| crystal | system | functional | remark | result |
|---|---|---|---|---|
| gaseous InMe2(SH) | - | PBE0-D3(BJ) | - | total dipole moment 2.54 D; highest occupied molecular orbital (HOMO) energy -7.05 eV; calculated E_gap (HOMO-LUMO) 6.05 eV; ZPE 209.8 kJ mol⁻¹; absolute entropy at 298 K (standard state) 390 J/(mol K); harmonic vibrational frequency of the most intense IR band 745 cm-1 |
| gaseous TaBr4 | - | PBE0-D3(BJ) | - | total dipole moment 0.00 D; highest occupied molecular orbital (HOMO) energy -5.66 eV; calculated E_gap (HOMO-LUMO) 2.41 eV; ZPE 8.4 kJ mol⁻¹; absolute entropy at 298 K (standard state) 417 J/(mol K); harmonic vibrational frequency of the most intense IR band 284 cm-1 |
| gaseous Si(iBu)Cl2 | name: dichloro(isobutyl)silicon | ωB97M-V without VV10//ωB97X-D3(BJ) | - | permanent electric dipole moment 2.38 D |
| gaseous CoH(cyclo[NSiH2NHSiH2])Cp(CO) | - | ωB97X-D3(BJ) | - | magnitude of the dipole moment 3.76 D |
| gaseous BH2(OH) | name: hydroxyborane | ωB97M-V without VV10//ωB97X-D3(BJ) | - | permanent electric dipole moment 1.54 D |
| gaseous WOBr3 | name: tribromooxotungsten | ωB97M-V without VV10//ωB97X-D3(BJ) | - | permanent electric dipole moment 1.36 D |
| gaseous SCl2 | name: sulfur dichloride | ωB97M-V without VV10//ωB97X-D3(BJ) | - | permanent electric dipole moment 0.41 D |
| isolated Li⁰–Ne⁰ atom pair | lowest electronic state found, positive if the Ne end is positive | scalar-relativistic r²SCAN | - | net electric dipole at a pair distance of 0.6 Å 1.45 D; net electric dipole at a pair distance of 0.7 Å 2.18 D; net electric dipole at a pair distance of 0.8 Å 2.35 D; net electric dipole at a pair distance of 0.9 Å 2.45 D; net electric dipole at a pair distance of 1 Å 2.54 D; net electric dipole at a pair distance of 1.1 Å 2.61 D |
| gaseous GaMe2(OtBu) | name: (tert-butoxo)dimethylgallium | ωB97M-V without VV10//ωB97X-D3(BJ) | - | permanent electric dipole moment 1.38 D |
| gaseous MoO(OH)4 | - | PBE0-D3(BJ) | - | total dipole moment 3.22 D; highest occupied molecular orbital (HOMO) energy -8.95 eV; calculated E_gap (HOMO-LUMO) 5.56 eV; ZPE 153.6 kJ mol⁻¹; absolute entropy at 298 K (standard state) 378 J/(mol K); harmonic vibrational frequency of the most intense IR band 674 cm-1 |
| gaseous GeCl2(NH3) | name: amminedichlorogermanium | ωB97M-V without VV10//ωB97X-D3(BJ) | - | permanent electric dipole moment 5.49 D |
| gaseous CrO2Cl2 | name: dichlorodioxochromium | ωB97M-V without VV10//ωB97X-D3(BJ) | - | permanent electric dipole moment 0.45 D |
| gaseous SO2H2 | name: dihydridodioxosulfur | ωB97M-V without VV10//ωB97X-D3(BJ) | - | permanent electric dipole moment 3.33 D |
| gaseous IrCp(CO) | - | ωB97X-D3(BJ) | - | magnitude of the dipole moment 2.92 D |
| an isolated pair of neutral Cd and Hf atoms | lowest electronic state found, positive if the Hf end is positive | scalar-relativistic r²SCAN | - | net electric dipole at a pair distance of 0.4 Å -0.45 D; net electric dipole at a pair distance of 0.45 Å 0.58 D; net electric dipole at a pair distance of 0.5 Å 1.79 D; net electric dipole at a pair distance of 0.6 Å -0.42 D; net electric dipole at a pair distance of 0.7 Å 4.61 D; net electric dipole at a pair distance of 0.8 Å 4.24 D |
| gaseous V(NH2NH)(OH)Cl3 | - | ωB97X-D3(BJ) | - | magnitude of the dipole moment 7.12 D |
| an isolated pair of neutral Ne and Cd atoms | lowest electronic state found, positive if the Cd end is positive | scalar-relativistic r²SCAN | - | net electric dipole at a pair distance of 0.5 Å -0.42 D; net electric dipole at a pair distance of 0.6 Å -0.88 D; net electric dipole at a pair distance of 0.7 Å -1.39 D; net electric dipole at a pair distance of 0.8 Å -1.40 D; net electric dipole at a pair distance of 0.9 Å -1.32 D; net electric dipole at a pair distance of 1 Å -4.84 D |
| gaseous AsF | name: arsenic monofluoride | ωB97M-V without VV10//ωB97X-D3(BJ) | - | permanent electric dipole moment 1.78 D |
| gaseous VF | - | PBE0-D3(BJ) | - | total dipole moment 3.23 D; highest occupied molecular orbital (HOMO) energy -5.35 eV; calculated E_gap (HOMO-LUMO) 3.37 eV; ZPE 4.1 kJ mol⁻¹; absolute entropy at 298 K (standard state) 243 J/(mol K); harmonic vibrational frequency of the most intense IR band 680 cm-1 |
| gaseous PtH(SiH3)Cl2(CO) | - | ωB97X-D3(BJ) | a species has a lower, rearranged form | magnitude of the dipole moment 5.43 D |
| isolated Sr⁰–Pb⁰ atom pair | lowest electronic state found, positive if the Pb end is positive | scalar-relativistic r²SCAN | - | net electric dipole at a pair distance of 2.4 Å -2.33 D; net electric dipole at a pair distance of 2.6 Å -3.00 D; net electric dipole at a pair distance of 2.8 Å -3.59 D |
| gaseous Zr(OH) | name: hydroxozirconium | ωB97M-V without VV10//ωB97X-D3(BJ) | - | permanent electric dipole moment 0.81 D |
| gaseous Ru(N(CH3)2)Cl3 | - | ωB97X-D3(BJ) | - | magnitude of the dipole moment 6.71 D |
| gaseous AgH | - | PBE0-D3(BJ) | - | total dipole moment 2.90 D; highest occupied molecular orbital (HOMO) energy -6.82 eV; calculated E_gap (HOMO-LUMO) 4.75 eV; ZPE 10.5 kJ mol⁻¹; absolute entropy at 298 K (standard state) 205 J/(mol K); harmonic vibrational frequency of the most intense IR band 1761 cm-1 |
| gaseous PH2(OMe) | - | PBE0-D3(BJ) | - | total dipole moment 1.84 D; highest occupied molecular orbital (HOMO) energy -7.52 eV; calculated E_gap (HOMO-LUMO) 7.14 eV; ZPE 157.4 kJ mol⁻¹; absolute entropy at 298 K (standard state) 283 J/(mol K); harmonic vibrational frequency of the most intense IR band 2310 cm-1 |
| gaseous RhCp(C2H4)2 | name: (cyclopentadienyl)bis(ethylene)rhodium | ωB97M-V without VV10//ωB97X-D3(BJ) | - | permanent electric dipole moment 0.70 D |
| gaseous Ru(NH2)3 | name: triamidoruthenium | ωB97M-V without VV10//ωB97X-D3(BJ) | - | permanent electric dipole moment 0.02 D |
| isolated H⁰–Se⁰ atom pair | lowest electronic state found, positive if the Se end is positive | scalar-relativistic r²SCAN | - | net electric dipole at a pair distance of 0.25 Å -0.31 D; net electric dipole at a pair distance of 0.3 Å -0.38 D; net electric dipole at a pair distance of 0.35 Å -0.46 D; net electric dipole at a pair distance of 0.4 Å -0.55 D; net electric dipole at a pair distance of 0.45 Å -0.66 D; net electric dipole at a pair distance of 0.5 Å -0.76 D |
| gaseous IrO2Cl | name: chlorodioxoiridium | ωB97M-V without VV10//ωB97X-D3(BJ) | - | permanent electric dipole moment 0.31 D |
| gaseous HfHCl3 | - | PBE0-D3(BJ) | - | total dipole moment 0.23 D; highest occupied molecular orbital (HOMO) energy -9.23 eV; calculated E_gap (HOMO-LUMO) 7.09 eV; ZPE 25.6 kJ mol⁻¹; absolute entropy at 298 K (standard state) 350 J/(mol K); harmonic vibrational frequency of the most intense IR band 1800 cm-1 |
| gaseous OsH4 | name: osmium tetrahydride | ωB97M-V without VV10//ωB97X-D3(BJ) | - | permanent electric dipole moment 0.00 D |
| isolated Si⁰–Au⁰ atom pair | lowest electronic state found, positive if the Au end is positive | scalar-relativistic r²SCAN | - | net electric dipole at a pair distance of 0.6 Å 1.44 D; net electric dipole at a pair distance of 0.7 Å 2.55 D; net electric dipole at a pair distance of 0.8 Å 2.91 D; net electric dipole at a pair distance of 0.9 Å 0.60 D; net electric dipole at a pair distance of 1 Å 0.24 D; net electric dipole at a pair distance of 1.1 Å 0.04 D |